According to RPBE//r²SCAN+rVV10, the reaction B(CH3)3(g) → B(CH3)2* + CH3* (dissociative adsorption; B(CH3)2 goes to the Si rest atom and CH3 to the Si adatom) at an adatom and the nearest rest atom (bare Si and bare Si) on clean (111) surface of silicon in its 2×2 adatom reconstruction (1.54 nm² surface cell) (remark: r2SCAN+rVV10 missed its lab check on barriers) has an energy barrier measured from the adsorbed state of 0.87 eV, an apparent activation energy (TS relative to the separated reactants) of 1.05 eV, an energy barrier of the reverse step of 1.98 eV and an overall barrier height, largest energy difference between any state and a later, higher one of 1.05 eV.
At the rev-vdW-DF2//r²SCAN+rVV10 level, the reaction N2H4 → NHNH2* + H* (dissociative adsorption) on bare anatase TiO2(101) (1.16 nm² supercell) (remark: r2SCAN+rVV10 missed its lab check on barriers; a higher saddle may lie on the way) shows a reaction barrier with respect to the adsorbed initial state of 1.01 eV, a ΔE‡ relative to separated reactants of -0.31 eV and an Ea (reverse) of 0.13 eV.
At the HSE06-D3(BJ)//r²SCAN+rVV10 with a ωB97M-V cluster correction level, the etch step (*N)2(*NH)SiCl + HF(g) + NH3(g) → (*N)2SiClF + *NH2 + NH3(g) (HF breaking the Si-N back bond (to *NH), with NH3 as the proton's relay) on β-Si3N4(0001) at surface densities of 6.0 Cl nm⁻² and 6.0 NH nm⁻² (1.50 nm² surface cell) (remark: r2SCAN+rVV10 missed its lab check on barriers; other bonds change too; the path runs on past a lower adduct; the saddle may be that of another motion) shows an activation barrier from an intermediate of 2.58 eV, an E(TS) − E(separated reactants) of 1.22 eV, an Ea,rev (from an intermediate) of 1.49 eV and an effective activation energy Ea,eff (largest rise from any state to any subsequent state, desorption included) of 2.79 eV.
At the r²SCAN+rVV10 level, the reaction O-H* + AlCl3 → O-AlCl2* + HCl (first ligand exchange) on hydroxylated monoclinic ZrO2(-111), with 2.3 terminal OH, 2.3 bridging OH and 2.3 H2O per nm² (1.33 nm² supercell) (remark: this method missed its lab check on barriers; a higher saddle may lie on the way; other bonds change too) shows a reaction barrier with respect to the adsorbed initial state of 1.09 eV, a ΔE‡ relative to separated reactants of -2.37 eV, a reverse barrier from the adsorbed products of 0.41 eV and an overall ΔE‡ including the desorption step (greatest rise from any state to any that follows it) of 1.36 eV.